Calculated properties

| compound | space group | system | functional | remark | result |
|---|---|---|---|---|---|
| the gas-phase dissociation AlCl3(thf) → AlCl3 + THF | - | thf: tetrahydrofuran | B2GP-PLYP-D3(BJ)//ωB97X-D3(BJ) | not checked against measurements | bond dissociation energy (BDE) at 0 K 1.65 eV |
| Ge on Ga's site with added H near the interface of amorphous Al2O3 on amorphous InGa3Zn2O8 | - | 2.1 Å into the amorphous InGa3Zn2O8 from interface 1 | HISS | one site in one model; shallow levels aren't counted; includes a wider rearrangement of the stack | q(E_F = E_VBM), a-InGa3Zn2O8 2 e; stable charge state at the CBM of amorphous InGa3Zn2O8 0.00 e |
| diamond cubic Si | Fd-3m | As on Si's site next to a vacancy of Si, net spin 1 μB at charge 0 and 0 μB at charge -1 | DD-r²SCAN | the spin is unsure | ΔQ (0/-1) 4.20 amu^½ Å; maximum atomic displacement between charge states 0 and -1 0.42 Å |
| a-In–Ga–Zn–O with cation ratio In:Ga:Zn = 1:1:2 | - | O atom (bonded to 3 In and 1 Zn; 2.87 Å from the defect) at an O vacancy holding one H (charge -1; as H on metal; the missing O was bonded to 3 In and 1 Zn; nearest metals Zn at 1.9 Å, In at 2.2 Å, In at 2.6 Å, In at 3.1 Å and Zn at 3.7 Å) | DFT (r2SCAN) | such values missed their lab check; a learned potential made the glass; metals trap two of the electrons, and in HSE06 such forms are almost never as stable as charge +1; includes a lasting rearrangement of the glass | ¹⁷O quadrupolar coupling constant C_Q 1.23 MHz; η_Q 0.54 |
| fluorinated β-phase Ga2O3(010) with 11.6 F per square nanometre | - | ligand transfer F* + AlCl(CH3)2 → CH3* + AlFCl(CH3), which hands CH3 to a top Ga atom (originally bonded to 3 F and 2 O), 1.37 nm² slab cell | r²SCAN+rVV10 | the surface is metastable, as it has a lower form | ZPE contribution to the adsorption energy of the unreacted adsorbed state 0 eV; change in zero-point energy from the separated reactants to the separated products 0.06 eV |
| MoBr4 on Mo(321) | - | - | rev-vdW-DF2 | this method missed its lab check on binding energies | free energy of adsorption with harmonic vibrational contributions at 200 °C and 10 Pa -5.15 eV; free energy of adsorption with harmonic vibrational contributions at 300 °C and 10 Pa -4.86 eV; free energy of adsorption with harmonic vibrational contributions at 400 °C and 10 Pa -4.58 eV |
| Mo(CO)3/β-Mo2N(001) (mixed Mo/N termination) | - | - | rev-vdW-DF2 | this method missed its lab check; some starts fell apart, so it may be short-lived | formation energy taking Mo(s), CH4(g), H2O(g) and H2(g) as the reference states 3.92 eV |
| Mg-substituted wurtzite AlN, 6.25% on cation sites, with 2.08% of N sites vacant to compensate | - | fully relaxed, single Al45Mg3N47 SQS | DFT-LDA | - | c-axis longitudinal acoustic velocity with piezoelectric stiffening 10.54 km s⁻¹ |
| CH3CH adsorbed on an aluminum-terminated γ-TiAl(110) slab | - | - | rev-vdW-DF2 | - | Bader net charge Q_ads -1.46 e; work function change upon adsorption at one adsorbate per 1.37 nm² -0.22 eV; highest harmonic vibrational frequency of the adsorbate 3011 1/cm |
| gaseous TiCl(OMe)3 | - | name: chlorotrimethoxotitanium | ωB97X-D3(BJ) | - | Hirshfeld partial charge on titanium 0.60 e; Hirshfeld partial charge on chlorine -0.24 e; Hirshfeld partial charge of each methoxide ligand -0.12 e |
| Ge(100)-(2×1):H with one H bonded to each Ge of every dimer | - | band of the antisymmetric N-C stretch of CH3 bonded to N (mixed with the skeletal bend at Ge bonded to three Ge and N; rock of CH3 bonded to N; one mode per cell) at the reacting site after the step Ge-H* + SiMe3(NMe2) → Ge-NMe2* + SiHMe3, 1.3 nm² per periodic cell | rev-vdW-DF2 | the product may have lower forms | average length of the bonds undergoing the stretching vibration 1.457 Å |
| low-density non-crystalline InGaZnO4 (mass density 5.24 g/cm³) | - | Zn atom (bonded to 4 O at 1.95 to 2.00 Å), pristine, quenched model 2 | r²SCAN with semicore states | such values missed their lab check; a learned potential made the glass | ⁶⁷Zn quadrupolar coupling constant C_Q -9.0 MHz |
| H diffusion into the Ru(0001) surface | - | H areal density 1.7 nm⁻², initial state: most stable surface site, final state: most stable subsurface site no deeper than 2.15 Å, no tunneling | rev-vdW-DF2 + harmonic transition-state theory | - | rate constant at 200 °C expressed as log₁₀(k/s⁻¹) 1.3; rate constant at 300 °C expressed as log₁₀(k/s⁻¹) 3.4; rate constant at 400 °C expressed as log₁₀(k/s⁻¹) 4.8 |
| amorphous In-Ga oxide (In:Ga = 2:1) | - | O atom (bonded to 3 In and 1 Ga at 1.93 to 2.29 Å) (the lower in coupling of 2 such), defect-free, quenched sample 2 | DFT (r2SCAN) | such values missed their lab check; a learned potential made the glass | ¹⁷O quadrupolar coupling constant C_Q 1.36 MHz; η_Q 0.78 |
| CH2CHCHC adsorbed on Al/Ni-terminated NiAl(110) | - | - | r²SCAN+rVV10//rev-vdW-DF2 | the same calculation in rev-vdW-DF2 missed its lab check | energy of formation from CH4(g) and H2(g) 5.49 eV |
| gaseous WCp(CO)2(NO) | - | name: dicarbonyl(cyclopentadienyl)(nitrosyl)tungsten | B2GP-PLYP-D3(BJ)//ωB97X-D3(BJ) | not checked against measurements; spin-contaminated | vertical ionization potential 8.29 eV; adiabatic ionization energy (AIE) 8.18 eV; EA_ad 0.31 eV; anion VDE 0.97 eV |
| bare W(110) versus amorphous HfO2 with 6.7 OH per nm² | - | initial uptake of MoO2Cl2 after the inhibitor (dimethylamino)trimethylsilane (100 Pa; a full layer wherever it stays), precursor at 10 Pa | transition-state theory on rev-vdW-DF2//r²SCAN+rVV10 (no better than guessing on published processes) | this method missed its lab check on sticking probabilities; first steps on ideal surfaces, not a film's selectivity; one patch of a glass that a learned potential made; this approach missed its lab check on selectivity; uptake on W(110) may be too high | log10[uptake rate on W(110) / uptake rate on HfO2] at 250 °C 5.0 |
| amorphous Al2O3 with 7.2 OH per nm² | - | reaction O-H* + MoCl5 → O-MoCl4* + HCl at a full inhibitor layer of benzotriazole (bound by benzotriazole + OH* → C6H4N3* + H2O; 3.6 per nm²), less one molecule per cell,, 1.11 nm² cell | optB88-vdW//r²SCAN+rVV10 | not checked against measurements; from a constrained structure, not a true saddle; one patch of a glass that a learned potential made; the slab has a lower form; the true top may be higher | E_TS − E(separated reactants) -0.55 eV; E_TS − E_IS, with the adsorbed state as initial state (IS) 1.08 eV; shift of the transition-state energy by the inhibitor, inhibited less uninhibited surface, each at its best site 0.67 eV |
| amorphous InZnO_x (In/Zn = 2/1) | - | In atom (bonded to 4 O and 1 H; to 6 O without the defect; 2.02 Å from the defect) at an O vacancy holding one H (charge -1; as H on metal; the missing O was bonded to 3 In; nearest metals In at 2.0 Å, In at 2.0 Å, In at 2.2 Å, In at 3.3 Å and In at 3.8 Å) | DFT (r2SCAN) | such values missed their lab check, which had only other elements; a learned potential made the glass; the structure isn't a minimum in HSE06; it may ionize in a larger cell; metals trap two of the electrons, and in HSE06 such forms are almost never as stable as charge +1; includes a lasting rearrangement of the glass | C_Q(¹¹⁵In) -154 MHz; η_Q 0.81 |
| wurtzite AlN with Be on 12.5% of the cation sites and Ti on 12.5% of the cation sites | - | stress-free, one quasi-random Al36Be6Ti6N48 cell, single domain | DFT (r2SCAN) | not checked against measurements | piezoelectric tensor element e33 2.06 C/m2; piezoelectric tensor element e31 -0.53 C/m2; piezoelectric tensor element e15 -0.16 C/m2; substrate-clamped piezoelectric coefficient (e31,f) -1.40 C/m2 |
| Al/Cu(100) (single adatom) | - | adsorption only, no surface reaction | RPBE | the same calculation in r2SCAN+rVV10 missed its lab check | adatom adsorption energy vs. free atom, sign chosen so that positive means bound 3.04 eV |
| bare (110) face of tungsten | - | MoCl5 adsorbed on a full inhibitor layer of HCOOH (bound by HCOOH → CHO2* + ½ H2; 7.4 per nm²), in-plane cell area 1.48 nm² | transition-state theory on r²SCAN+rVV10 | not checked against measurements; with estimated vibrations | activation energy for molecular desorption from the Arrhenius equation at 400 °C 1.85 eV; log10 of the prefactor of molecular desorption in s⁻¹ at 400 °C 17.7; log10 of the first-order rate constant for molecular desorption in s⁻¹ at 250 °C -0.2; log10 of the first-order rate constant for molecular desorption in s⁻¹ at 400 °C 3.8; log10 of the first-order rate constant for molecular desorption in s⁻¹ at 550 °C 6.3 |
| process TaO2(g) + e⁻ → TaO(g) + O⁺(g) + 2e⁻ | - | - | B2GP-PLYP-D3(BJ)//ωB97X-D3(BJ) | not checked against measurements | thermodynamic energy threshold E_thr at 0 K 20.50 eV |
| non-crystalline SiO2 with 4.1 surface OH groups per square nanometer | - | reaction O-H* + Hf(NEtMe)4 → O-Hf(NEtMe)3* + HNEtMe (Hf(NEtMe)4 = tetrakis(ethylmethylamido)hafnium) at a full inhibitor layer of acetic acid (bound by AcOH + OH* → C2H3O2* + H2O; 3.4 per nm²), less one molecule per cell,, 1.45 nm² surface unit cell, gas-phase pressure of 10 Pa | transition-state theory on ωB97M-V//r²SCAN+rVV10 | not checked against measurements; from a constrained structure, not a true saddle; one patch of a glass that a learned potential made; the slab has a lower form; with estimated vibrations | Arrhenius activation energy of the surface reaction starting from the adsorbed state at 250 °C 0.14 eV; log10[k(250 °C)/s⁻¹] for the adsorbed precursor state reacting 11.7; log10 k_r (reverse reaction, k_r in s⁻¹) at 250 °C -3.7; log10 of the reaction probability per surface collision at 250 °C -4.4 |